We ran transition-state theory on rev-vdW-DF2//r2SCAN+rVV10 on diethylzinc adsorbed on a full inhibitor layer of (dimethylamino)trimethylsilane (bound by SiMe3(NMe2) + H* → SiC3H9* + C2H7N; 2.5 per nm²), less one molecule per cell, on amorphous HfO<sub>2</sub> with 6.7 OH/nm² (1.19 nm² cell) (remark: not checked against measurements; one patch of a glass that a learned potential made; with estimated vibrations) and found that its k<sub>B</sub> T² d ln k<sub>des</sub>/dT for molecular desorption at 250 °C is 0.72 eV, its common logarithm of k<sub>des</sub> in s⁻¹ for the molecularly adsorbed species leaving intact at 150 °C is 9.4, its common logarithm of k<sub>des</sub> in s⁻¹ for the molecularly adsorbed species leaving intact at 250 °C is 11.1 and its common logarithm of k<sub>des</sub> in s⁻¹ for the molecularly adsorbed species leaving intact at 350 °C is 12.2.

When HfCl4 adsorbed on a full inhibitor layer of 1-hexene (bound by BuCHCH2 → C6H11* + ½ H2; 4.4 per nm²) on pristine Ru(0001) (1.57 nm² cell) is calculated with transition-state theory on r2SCAN+rVV10 (remark: not checked against measurements; with estimated vibrations), the k<sub>B</sub> T² d ln k<sub>des</sub>/dT for molecular desorption at 250 °C is 0.39 eV, the log10 A (s⁻¹), molecular desorption, 250 °C is 16.5, the common logarithm of k<sub>des</sub> in s⁻¹ for the molecularly adsorbed species leaving intact at 150 °C is 11.7 and the common logarithm of k<sub>des</sub> in s⁻¹ for the molecularly adsorbed species leaving intact at 250 °C is 12.7.

When MoO2Cl2 adsorbed on clean tungsten-terminated WC(0001) (0.88 nm² cell) is calculated with transition-state theory on optB88-vdW//r2SCAN+rVV10 (remark: not checked against measurements; a bond of the adsorbed molecule is much longer than in the gas; a lower, reacted state exists; a structure isn't fully relaxed), the k<sub>B</sub> T² d ln k<sub>des</sub>/dT for molecular desorption at 250 °C is 4.00 eV, the common logarithm of k<sub>des</sub> in s⁻¹ for the molecularly adsorbed species leaving intact at 150 °C is -29.5, the common logarithm of k<sub>des</sub> in s⁻¹ for the molecularly adsorbed species leaving intact at 250 °C is -20.3, the common logarithm of k<sub>des</sub> in s⁻¹ for the molecularly adsorbed species leaving intact at 350 °C is -14.2 and the common logarithm of k<sub>des</sub> in s⁻¹ for the molecularly adsorbed species leaving intact at 450 °C is -9.7.

When MoCl5 adsorbed on a full inhibitor layer of phenol (bound by phenol → C6H5O* + ½ H2; 5.6 per nm²), less one molecule per cell, on clean TiN(100) surface (1.78 nm² cell) is calculated with transition-state theory on rev-vdW-DF2//r2SCAN+rVV10 (remark: not checked against measurements; each molecule is taken to wait as the bound ion; its electronic state is in doubt; the adsorbed precursor has a lower state, perhaps behind a barrier; the adsorbed precursor is ionized, so this holds only at about one per cell; with estimated vibrations), the k<sub>B</sub> T² d ln k<sub>des</sub>/dT for molecular desorption at 400 °C is 1.50 eV, the common logarithm of k<sub>des</sub> in s⁻¹ for the molecularly adsorbed species leaving intact at 250 °C is 2.4, the common logarithm of k<sub>des</sub> in s⁻¹ for the molecularly adsorbed species leaving intact at 400 °C is 5.6 and the common logarithm of k<sub>des</sub> in s⁻¹ for the molecularly adsorbed species leaving intact at 550 °C is 7.6.